Simulation summary

Calculations on orthorhombic CaPtGa (Pnma) (r2SCAN structure, axes b < a < c) with PBEsol yield an average carrier speed at the Fermi level of 5.31 ×10⁵ m/s.

With HSE06, we obtain for B2 ScIr (Pm-3m) (r2SCAN structure) an average carrier speed at the Fermi level of 7.96 ×10⁵ m/s.

With LAK, we obtain for hexagonal MgRh6P4 (P-6m2) (r2SCAN structure) an average carrier speed at the Fermi level of 3.29 ×10⁵ m/s.

With HSE06, we obtain for NaCu4Sb2 (R-3m) (r2SCAN structure) an average carrier speed at the Fermi level of 10.1 ×10⁵ m/s.

With HSE06, we obtain for hexagonal CaPt2 (P6_3/mmc) (r2SCAN structure) an average carrier speed at the Fermi level of 5.19 ×10⁵ m/s.

Calculations on perovskite LaPdO3 (r2SCAN structure, axes c < a < b) with PBEsol yield an average carrier speed at the Fermi level of 3.54 ×10⁵ m/s.

Calculations on Ti3AuH3 (Pm-3n) (r2SCAN structure) with PBEsol yield an average carrier speed at the Fermi level of 3.48 ×10⁵ m/s.

With LAK, we obtain for TiPdGe (P-62m) (r2SCAN structure) an average carrier speed at the Fermi level of 2.57 ×10⁵ m/s.

With LAK, we obtain for hexagonal CaZnSn (P6_3/mmc) (r2SCAN structure) an average carrier speed at the Fermi level of 5.75 ×10⁵ m/s.

With r2SCAN, we obtain for orthorhombic NaPd3Si2 (Imm2) (r2SCAN structure, axes c < a < b) an average carrier speed at the Fermi level of 5.72 ×10⁵ m/s.

Calculations on MnP-type nickel monosilicide (Pnma) (r2SCAN structure, axes b < a < c) with LAK yield an average carrier speed at the Fermi level of 7.47 ×10⁵ m/s.

Calculations on hexagonal YNi3Ga2 (P6/mmm) (r2SCAN structure) with r2SCAN yield an average carrier speed at the Fermi level of 4.92 ×10⁵ m/s.

Calculations on cubic Laves phase YIr2 (r2SCAN structure) with r2SCAN + SOC yield an average carrier speed at the Fermi level of 2.44 ×10⁵ m/s.

With r2SCAN + SOC, we obtain for kotulskite (PdTe) (P63/mmc) (r2SCAN structure) an average carrier speed at the Fermi level of 6.74 ×10⁵ m/s.

With LAK, we obtain for hexagonal Sr7Au3 (P6_3mc) (r2SCAN structure) an average carrier speed at the Fermi level of 2.80 ×10⁵ m/s.

With LAK, we obtain for YPt2B (P6222) (r2SCAN structure) an average carrier speed at the Fermi level of 3.40 ×10⁵ m/s.